α-cristobalite SiO₂(101) with a single-silanol density of 4.9 nm⁻², band of the O-H stretch of hydrogen-bonded OH bonded to Si (one mode per cell) at the reacting site after the step Hf-O-H* + HfCl4 → Hf-O-HfCl3* + HCl (earlier: HfCl4 binds at O-H and loses Cl as HCl, then H2O replaces the grafted group's Cl with OH, releasing HCl (three times)), cell area 1.6 nm² by rev-vdW-DF2 (remark: the product may have lower forms) -> d_avg of the bonds involved in the stretching mode 0.985 Å
otherwise H-passivated Si(001)-(2×1) surface, band of the Ge-B stretch of BH2 bonded to Ge and Si (mixed with the bend of SiH bonded to B and two Si; one mode per cell) at the reacting site after the step BH3(g) → BH2* + H* (at the two atoms of one dimer (bare Si and bare Ge)), cell area 2.4 nm² by r²SCAN+rVV10 (remark: the product may have lower forms) -> d_avg of the bonds involved in the stretching mode 1.990 Å, Cartesian interatomic force constant along the bond 11.2 eV/Å², weight of the assigned motion in the band 47 %
β-Si₃N₄(0001) with 6.0 NH₂/nm² and 6.0 NH/nm², band of the antisymmetric N-H stretch of weakly hydrogen-bonded NH2 bonded to Si (4 modes per cell) at the reacting site before the step N-MoF5* + N2H4 → N-MoF4(NHNH2)* + HF (earlier: MoF6 binds at N-H and loses F as HF; one surface proton had also moved), cell area 1.5 nm² by DFT-PBEsol -> d_avg of the bonds involved in the stretching mode 1.021 Å